When TiTaF [Cm] is calculated with r²SCAN+rVV10, the electron occupation of the 3d subshell per titanium atom is 2.7, the centre of gravity of the occupied Ti 3d states with respect to the Fermi energy is -1.72 eV, the electron occupation of the 5d subshell per tantalum atom is 4.1, the centre of gravity of the occupied Ta 5d states with respect to the Fermi energy is -1.87 eV, the electron occupation of the 2p subshell per fluorine atom is 5.6 and the centre of gravity of the occupied F 2p states with respect to the Fermi energy is -7.66 eV.

When C$_{16}$H$_{17}$ClO$_6$ [C2] is calculated with HSE06, the theoretical direct gap E$_g$^dir is 4.92 eV and the theoretical band gap including spin-orbit coupling is 4.89 eV.

We ran r2SCAN on Na$_3$MnSb$_2$Se$_6$ [C2/m] and found that its volume per atom is 24 Å3/atom.

We ran r²SCAN+rVV10 on NaLaSe2 [R-3m] and found that its Bader volume averaged over Na sites is 9.9 Å³, its Bader volume averaged over La sites is 22.0 Å³ and its Bader volume averaged over Se sites is 40.1 Å³.

When Na2SrV4O12 [P4/nbm] is calculated with HSE06, the theoretical band gap is 4.6 eV.

When BaSr$_2$Mn$_2$Si$_4$O$_{14}$ [C2] is calculated with HSE06, the largest sphere-integrated Mn moment magnitude is 3.32 μB.

When CoVSe4 [Cm] is calculated with r²SCAN+rVV10, the maximum ρλ over the transport axes is 153 ×10⁻¹⁶ Ω m².

We ran r2SCAN on LaSbO$_2$Se [Cmcm] and found that its elastic stiffness C44 is 51.5 GPa, its elastic stiffness C55 is 46.3 GPa and its elastic stiffness C66 is 37.7 GPa.

We ran r²SCAN+U on rutile VO2 [P42/mnm] and found that its mean atoms-in-molecules (AIM) charge on V is 2.25 e and its mean atoms-in-molecules (AIM) charge on O is -1.13 e.

We ran r2SCAN on Li$_2$PuPd$_2$P$_2$ [R$\bar{3}$m] and found that its DOS at E$_F$ with SOC is 0.61 per eV per atom.

We ran r2SCAN on Li₄EuN₂ [I4₁/amd] and found that its C$_{abs}$/V of a small sphere in water (400–700 nm) is 6.9 μm²/μm³ and its C$_{abs}$/V of a small sphere in water (700–1350 nm) is 6.5 μm²/μm³.

We ran r²SCAN+U on Cr$_3$(P$_2$O$_7$)$_2$ [P2$_1$/c] and found that its minimum phosphorus–oxygen bond distance d$_{min}$ is 1.49 Å and its minimum chromium–oxygen bond distance d$_{min}$ is 1.95 Å.

When Ag$_2$CuNiF$_6$ [P2$_1$/c] is calculated with HSE06, the theoretical band gap is 3.8 eV.

We ran r2SCAN on Cs$_2$NbF$_6$ [P$\bar{3}$m1] and found that its bulk-to-shear modulus ratio is 2.17, its longitudinal sound velocity v$_L$ is 3.04 km/s, its sound velocity v$_T$ (shear mode) is 1.62 km/s, its mean sound speed is 1.81 km/s, its Debye temperature (Θ$_D$) is 201 K and its κ$_L$,min is 0.49 W m-1 K-1.

When NaSr2BiO [P4/mmm] is calculated with r²SCAN+rVV10, the Bader volume averaged over Na sites is 9.7 Å³, the Bader volume averaged over Sr sites is 19.7 Å³, the Bader volume averaged over Bi sites is 56.8 Å³ and the Bader volume averaged over O sites is 18.7 Å³.

When MnCo2InC [P4/mmm] is calculated with r2SCAN, the magnitude of the Co quadrupole coupling constant is 16.3 MHz, the highest Co NQR frequency is 3.19 MHz, the electric field gradient V$_{zz}$ at In is 5.40 ×10²¹ V/m², the In-site field-gradient asymmetry parameter is 0.21, the magnitude of the In quadrupole coupling constant is 101 MHz and the highest In NQR frequency is 16.7 MHz.